formula; functional; lattice thermal conductivity along a at 300 K by the Boltzmann equation in HSE06 [W/(m K)]; lattice thermal conductivity along b at 300 K by the Boltzmann equation in HSE06 [W/(m K)]; lattice thermal conductivity along c at 300 K by the Boltzmann equation in HSE06 [W/(m K)]; free path beyond which half of the heat is carried at 300 K by the Boltzmann equation in HSE06 [nm]; mean lattice thermal conductivity with one isotope of each element at 300 K by the Boltzmann equation in HSE06 [W/(m K)]; share of the heat-carrying phonons' scattering that is by four-phonon collisions at 300 K by the Boltzmann equation in HSE06 [%]; observed
jeppeite (potassium hexatitanate); DFT-HSE06; 2.56; 5.36; 3.92; 17.8; 4.02; 7.0; thermal conductivity = 3.52 W/(m K) (ceramic, 300 K, 2.2% porosity)